First-principles data

Formula & Symmetry & System & Theory & Remark & Result \\
\hline
Si dangling bond (backed by one Ge, one O and one Si) near the interface of HfO$_{2}$/SiO$_{2}$ on Si$_{0.75}$Ge$_{0.25}$(001) strained to Si & - & 0.6 Å into the Si0.75Ge0.25 from interface 1, the upper (001) face of Si0.75Ge0.25 against SiO2, total charge 0, reaction: Si-H + H2S → Si-SH + H2 & HISS & one path at one site in one model; an end point may not be fully relaxed; the products have a lower arrangement; not checked against measurements & reverse reaction barrier 2.50 eV \\
hexagonal La$_{2}$O$_{3}$ & - & $\mathrm{Ir_{La}}$ & DFT-HSE06 & spin-orbit coupling matters here, and is left out; less sure for a partly filled d or f shell; r2SCAN misplaces the host's 4f levels; the host's gap may be too narrow & (+3/+2) defect level above the top of the valence band 1.51 eV; (+3/+2) defect level below the bottom of the conduction band 3.72 eV; (0/−1) defect level above the top of the valence band 2.70 eV; (0/−1) defect level below the bottom of the conduction band 2.54 eV; (−1/−2) defect level above the top of the valence band 3.15 eV; (−1/−2) defect level below the bottom of the conduction band 2.09 eV \\
c-Si & - & $\mathrm{Ga_{Si}}$-$\mathrm{Zn_{Si}}$ complex, spin state with total moment 1 μB for defect charge 0 and 0 μB for defect charge -1 & DD-r²SCAN & depends on the cell's size & (0/−1) defect level above the top of the valence band 0.22 eV; (0/−1) defect level below the bottom of the conduction band 0.92 eV \\
HCl-modified Ge(100) (6.3 HCl nm⁻² added to the bare p(2×2) buckled-dimer surface) & - & recoil ejection of GeHCl2 from the surface, outward momentum normal to the surface imparted to the entire GeHCl$_{2}$ moiety, attached via 1 Ge–Ge bond with its Ge lying 1.80 Å beneath the topmost atom, 1.28 nm² simulation cell, 0 K & r²SCAN+rVV10 on r²SCAN geometries & the same calculation in r2SCAN missed its lab check on differences between elements' cohesive energies & energy to remove a neutral GeHCl$_{2}$ fragment to infinity without any relaxation 2.63 eV \\
rutile GeO$_{2}$ & - & $\mathrm{Al_{Ge}}$-$\mathrm{Si_{Ge}}$ complex, charge 0, spin 1/2, about Cs symmetry, nucleus: O with 2 Ge at 1.85 to 1.87 Å and 1 Al at 1.91 Å, 2.7 Å from the atom with the most spin, mean of 2 alike & PBEsol on HSE06 geometries & - & ¹⁷O A$_{iso}$ -2.37 MHz; A$_{dip}$(¹⁷O) (A∥ = A$_{iso}$ + 2A_dip) -6.13 MHz; ¹⁷O NQCC 6.25 MHz; site spin magnetisation (Voronoi-cell integration) 0.037 electrons \\
(101)-oriented alpha-cristobalite SiO$_{2}$ with 4.9 Q3 Si-OH surface sites per nm² & - & band of the antisymmetric deformation of CH3 bonded to Si (6 modes per cell) at the reacting site before the step O-SiMe3* + SiCl4 → O-SiCl3* + SiMe3Cl (earlier: SiMe3(NMe2) binds at O-H and loses NMe2 as HNMe2), 1.6 nm² supercell & rev-vdW-DF2 & such values missed their lab check in r2SCAN+rVV10 & intensity-weighted mean harmonic frequency 1414 cm-1 \\
monoclinic ZrO$_{2}$ & - & $\mathrm{Hf_{Zr}}$-$\mathrm{Mg_{Zr}}$ complex, charge -1, spin 1/2, about C1 symmetry, nucleus: Zr with 7 O at 2.03 to 2.25 Å, 2.2 Å from the atom with the most spin & DD-PBE0 on HSE06 geometries & this charge is never the stable one; the isotropic part lacks core polarization & ⁹¹Zr dipolar hyperfine term T (A∥ = a$_{iso}$ + 2T) 0.63 MHz \\
cubic Y$_{2}$O$_{3}$ & - & $\mathrm{Zn_{Y}}$, Y site, CN = 6 (O), d$_{avg}$ = 2.28 Å, M = 2 μB (q = +1), 1 μB (q = 0) & DFT-r2SCAN & the same atoms are lower as another defect; from an extrapolated curve; such values missed their lab check & Franck–Condon relaxation energy in charge state +1 after a vertical transition from charge state 0 0.58 eV; Huang–Rhys factor S for relaxation in charge state +1 from the geometry of charge state 0 14 \\
CaF$_{2}$ & Fm$\bar{3}$m & $\mathrm{K_{Ca}}$ & r²SCAN with HSE06 band edges & a further charge may be stable; this method missed its lab check & highest stable defect charge state 0.00 e; lowest stable net charge -1 e \\
adsorption of WCl$_{5}$ on Ta-terminated θ-TaN(0001) (bare) & - & coverage 1.12 per nm², reacted: split into WCl2 (on Ta) and 3 × Cl (on Ta), 3 W-Cl bonds opened & rev-vdW-DF2 & the same calculation in r2SCAN+rVV10 missed its lab check; the surface is metastable, as it has a lower form; other products may be lower & adsorption energy with surface reaction, referenced to the gas-phase molecule (exothermic negative) -9.06 eV \\
bare Al(111) & - & C atom (in C5H7O2; bonded to H and 2 C) of the adsorbed product of the step Cu(acac)2 → Cu(acac)* + acac*, coverage 0.91 per nm² & r²SCAN ΔSCF on r²SCAN+rVV10 geometries & not checked against measurements; the product may have lower forms & C 1s BE shift from C with 4 bonded H neighbors in CH$_{4}$ vapor (WF of the adsorbate-free surface added) -2.39 eV; initial-state C 1s binding energy shift (vs. C bound to 4 H in gaseous CH$_{4}$, work function of the adsorbate-free surface added) 1.44 eV; final-state (FS) term of the C 1s CLS (ref. C bound to 4 H in CH$_{4}$ gas, adsorbate-free surface WF added) -3.83 eV \\
protonolysis reaction Al(CH$_{3}$O)$_{2}$Cl(g) + CH$_{3}$OH(g) → Al(CH$_{3}$O)$_{3}$(g) + HCl(g) & - & - & collision-limit rate theory on r²SCAN-D4//ωB97X-D3(BJ) & the same calculation in ωB97M-V missed its lab check on rates; no saddle was found, and the real rate may be far lower & decadic logarithm of an upper limit on the reaction rate constant in cm³ per molecule per second at 100 °C in the high-pressure limit -14.1; decadic logarithm of an upper limit on the reaction rate constant in cm³ per molecule per second at 200 °C in the high-pressure limit -13.3; decadic logarithm of an upper limit on the reaction rate constant in cm³ per molecule per second at 300 °C in the high-pressure limit -12.8; decadic logarithm of an upper limit on the reaction rate constant in cm³ per molecule per second at 400 °C in the high-pressure limit -12.4 \\
clean GaN(10-10) & - & reaction NH3(g) → NH2* + H* (dissociative adsorption; NH2 goes to the In atom and H to the N atom) at two bonded surface atoms (bare In and bare N), 1.32 nm² cell & RPBE//r²SCAN+rVV10 & not checked against measurements & E$_{ads}$ before reaction (negative = bound) -1.11 eV; reaction energy relative to the separated reactants -1.53 eV \\
Cu$_{2}$Al$_{3}$ & P$\bar{3}$m1 & Cl at a vacancy of Cu near Cu on Al's site, on one Al 2d site & r²SCAN + defect scattering theory & not checked against measurements & direction-averaged residual resistivity per atomic percent in the dilute limit 31.6 μΩ cm per at.%; Δρ$_{0}$,a/c in the dilute limit 28.0 μΩ cm per at.%; Δρ$_{0}$,c per at.% in the dilute limit 38.6 μΩ cm per at.% \\
amorphous Ga-Zn-O with Ga:Zn = 2:1 & - & Ga atom (bonded to 4 O; 3.51 Å from the defect) at an O vacancy holding two H (charge 0; as two H on metals; the missing O was bonded to 2 Ga and 2 Zn; nearest metals Zn at 1.7 Å, Ga at 2.0 Å, Ga at 2.2 Å, Zn at 2.4 Å and Zn at 3.5 Å) & HSE06 on r²SCAN geometries & such values missed their lab check; a learned potential made the glass & ⁷¹Ga QCC (C_Q) -12.6 MHz \\
4H-SiC & - & $\mathrm{P_{Si}}$-$\mathrm{Sc_{Si}}$ complex, 4H polytype, charge +1, spin 1/2, on the quasi-cubic site of Si and the quasi-cubic site of Si, about C1 symmetry, nucleus: C with 3 Si at 1.86 to 1.88 Å and 1 Sc at 2.15 Å, with the most spin & DFT-HSE06 & - & ¹³C Fermi contact term a 55.7 MHz; ¹³C anisotropic hyperfine parameter b (A∥ = a + 2b) 50.9 MHz; site spin magnetisation (Voronoi-cell integration) 0.532 electrons; s-projected spin magnetization within the atom's PAW sphere 0.017 electrons; PAW-sphere p spin population of the atom 0.288 electrons \\